Computed values

compound	symmetry	functional	result
orthorhombic V<sub>2</sub>Ni<sub>2</sub>Ga	Cmmm, no. 65	r²SCAN	magnitude of the Ni quadrupole coupling constant 7.85 MHz; max. NQR freq. (Ni) 3.99 MHz; principal component of the electric field gradient at the gallium site 6.96 ×10²¹ V/m²; asymmetry parameter of the electric field gradient at Ga 0.29; magnitude of the Ga quadrupole coupling constant 28.8 MHz; max. NQR freq. (Ga) 14.6 MHz
monoclinic CsSbO<sub>2</sub>	C2/c, no. 15	r²SCAN	magnitude of the Sb quadrupole coupling constant 494 MHz; max. NQR freq. (Sb) 140 MHz; principal component of the electric field gradient at the oxygen site 7.97 ×10²¹ V/m²; asymmetry parameter of the electric field gradient at O 0.43; magnitude of the O quadrupole coupling constant 4.94 MHz; max. NQR freq. (O) 1.43 MHz
triclinic LiCrBO<sub>3</sub>	P-1, no. 2	r²SCAN+U	magnitude of the Cr quadrupole coupling constant 30.0 MHz; max. NQR freq. (Cr) 15.2 MHz; principal component of the electric field gradient at the boron site 2.85 ×10²¹ V/m²; asymmetry parameter of the electric field gradient at B 0.14; magnitude of the B quadrupole coupling constant 2.80 MHz; max. NQR freq. (B) 1.40 MHz
tetragonal BaCoNiGe<sub>2</sub>	I-4m2, no. 119	r²SCAN	magnitude of the Co quadrupole coupling constant 12.7 MHz; max. NQR freq. (Co) 2.73 MHz; principal component of the electric field gradient at the nickel site -0.37 ×10²¹ V/m²; asymmetry parameter of the electric field gradient at Ni 0.15; magnitude of the Ni quadrupole coupling constant 1.45 MHz; max. NQR freq. (Ni) 0.727 MHz
hexagonal La<sub>6</sub>MnBi<sub>2</sub>	P-62m, no. 189	r²SCAN+rVV10	magnitude of the Bi quadrupole coupling constant 34.6 MHz; max. NQR freq. (Bi) 5.76 MHz
hexagonal Sc<sub>3</sub>RuAl<sub>3</sub>Sn<sub>2</sub>	P-62m, no. 189	r²SCAN	magnitude of the Ru quadrupole coupling constant 5.79 MHz; max. NQR freq. (Ru) 1.74 MHz; principal component of the electric field gradient at the aluminum site -3.27 ×10²¹ V/m²; asymmetry parameter of the electric field gradient at Al 0.23; magnitude of the Al quadrupole coupling constant 11.6 MHz; max. NQR freq. (Al) 3.45 MHz
rhombohedral MgSO<sub>3</sub>	R-3, no. 148	r²SCAN	magnitude of the S quadrupole coupling constant 37.5 MHz; max. NQR freq. (S) 18.8 MHz
LaMgIn3	I-4m2	r²SCAN	magnitude of the Mg quadrupole coupling constant 4.99 MHz; max. NQR freq. (Mg) 1.50 MHz